## MoSSe, neutral Se-on-S antisite in a sheet, 36-atom cell
PW91 results
remark: doubtful
ionization potential: 5.30 eV

## BaCa2NBi (P4/mmm)
PET-OMAD-S (machine-learned potential) results
shear modulus (Hill average): 37.11 GPa
Young's modulus (Hill average): 87.82 GPa
highest zone-centre vibration of the computed cell: 261.4 cm⁻¹
Poisson's ratio (Hill average): 0.183
longitudinal speed of sound in a polycrystal: 4.173 km/s
transverse speed of sound in a polycrystal: 2.599 km/s

## B1 carborundum
r²SCAN+rVV10 results
remark: doubtful
density of states within about 0.4 eV of the Fermi level: 0.085 states/eV per atom

## trigonal NbSi₃C₄ (P3m1, trigonal), point defect V_Si⁰ (site 3 of 3), 32-atom supercell, referenced to the pure elements
DFT (PBEsol) results
defect formation energy: 6.20 eV

## cubic NaAg₂ (Fd3̄m, cubic), point defect Hᵢ⁰, 24 atoms per supercell
DFT (PBEsol) results
density of states within about 0.4 eV of the Fermi level: 0.262 states/eV per atom

## monoclinic MgZnO₂(010) slab (C2/m, monoclinic), t_film = 7.5 Å
DFT (PBEsol) results
surface energy: 1.94 J/m²

## rhombohedral NaInSe₂ (R3̄m, rhombohedral)
DFT (PBEsol) results
energy of formation: -0.80 eV per atom

## trigonal MgCdZn₂S₄ (P3m1, trigonal)
DFT (PBE) results
lattice constant a: 3.973 Å
lattice constant c: 13.06 Å

## tetragonal TiMoN(110) slab (I4₁md, tetragonal), t_film = 5.9 Å
MACE-MPA-0 (machine-learned potential) results
surface energy: 2.41 J/m²

## rutile tin(IV) oxide(110) slab (P4₂/mnm, tetragonal), t_film = 10.2 Å
r²SCAN+D3(BJ) results
calculated smallest direct gap: 1.389 eV
experiment: SnO2 (P42/mnm): band gap = 3.7 eV (n-type)

## BeCo (Pm-3m), (110) surface, 11.0 Å film
DFT (PBEsol) results
net moment: 0.26 μB per atom

## orthorhombic MgSn₅O₆ (Pmm2, orthorhombic), 2D form, 1-layer
r²SCAN+D3(BJ) results
remark: doubtful
hole mass (harmonic mean over directions): 4.334 m_e

## trigonal TaMoS₃Te (P3m1, trigonal), point defect N_S (site 3 of 3), site fraction 1/12
PBE+D3(BJ) results
remark: doubtful
density of states within about 0.4 eV of the Fermi level: 0.395 states/eV per atom

## orthorhombic HfPtSi₂ (Pmn2₁, orthorhombic), point defect V_Pt⁰, 32-atom supercell, referenced to the pure elements
DFT (PBEsol) results
defect formation energy: 2.18 eV

## CoCuSi2 (Pmn21)
DFT-LDA results
remark: doubtful: it includes the strain energy of another functional's geometry
energy of formation: -0.30 eV per atom

## monoclinic HfSn₂S₅Se (Cm, monoclinic)
PET-OMat-S+D3(BJ) (machine-learned potential) results
bulk modulus: 37 GPa

## beta-TaNO (P21/c), (010) surface, 7.5 Å film
AM05 results
remark: doubtful: it includes the strain energy of another functional's geometry
surface energy: 3.16 J/m²

## magnesium aluminium oxide spinel (Fd3̄m, cubic), point defect V_Mg⁰, 28-atom supercell, referenced to the pure elements
MACE-MPA-0 (machine-learned potential) results
defect formation energy: 8.74 eV

## tetragonal LaScTaNbO₈ (I4̄, tetragonal)
DFT (PBE) results
remark: doubtful
hole mass (harmonic mean over directions): 1.789 m_e

## rhombohedral Sn₂GeSi (R3m, rhombohedral), point defect V_Ge⁰, 28-atom supercell, referenced to the pure elements
SevenNet-0 (machine-learned potential) results
defect formation energy: -0.28 eV

## NiAs-type ZrTe (P63/mmc), (11-20) surface, 5.5 Å film
DFT (PBEsol) results
surface energy: 1.06 J/m²

## orthorhombic MoPt₂(010) slab (Immm, orthorhombic), t_film = 5.9 Å
PET-MAD-S 1.6 (machine-learned potential) results
surface energy: 2.98 J/m²

## rock-salt lanthanum monoantimonide, point defect V_Sb⁰, 32 atoms per supercell
r2SCAN meta-GGA results
mean outward shift of the defect site's first shell of neighbours: 0.069 Å
largest shift of a host atom: 0.069 Å

## NiAs-type PtSn (P63/mmc), neutral O interstitial, 32-atom cell
MS2 results
density of states within about 0.4 eV of the Fermi level: 0.364 states/eV per atom

## SnGeHf₂O₆, point defect Zr_Hf in a sheet, site fraction 1/6
r2SCAN meta-GGA results
lattice constant a: 5.335 Å
height between the outermost atoms: 4.245 Å
mean distance from the doped site to its 6 nearest neighbours: 2.099 Å
change in area per atom: 0.410 %

## rhombohedral Sn₂SeTe (R3̄m, rhombohedral)
HSE03 results
calculated band gap: 0.00 eV

## hexagonal titanium disulphide (P6₃/mmc, hexagonal)
DFT-LDA results
remark: doubtful
density of states within about 0.2 eV of the Fermi level: 0.330 states/eV per atom

## rhombohedral MgHgSe₂(112̄0) slab (R3m, rhombohedral), t_film = 6.4 Å
DFT (PBEsol) results
ionization potential: 5.63 eV

## MoPt2-type VPt₂(001) slab (Immm, orthorhombic), t_film = 4.2 Å
r2SCAN meta-GGA results
remark: doubtful: it includes the strain energy of another functional's geometry
surface energy: 2.49 J/m²

## monoclinic Ti₂Cl₃I₃ (Pm, monoclinic)
PBE+D3(BJ) results
calculated band gap: 0.00 eV

## orthorhombic Y₂ScAl₂In₃N₈ (Cmm2, orthorhombic)
DFT-LDA results
remark: doubtful: it includes the strain energy of another functional's geometry
energy of mixing from Y2Sc3In3N8 and Y2Al3In3N8 in the Cmm2 structure: 114.2 meV/atom

## SnSi3 (R3), Ga substituting for Sn (site 3 of 3), 1 in 6
DFT (PBE) results
lattice constant a: 6.947 Å
lattice constant c: 20.05 Å
mean distance from the doped site to its 4 nearest neighbours: 2.501 Å
change in volume per atom: -1.974 %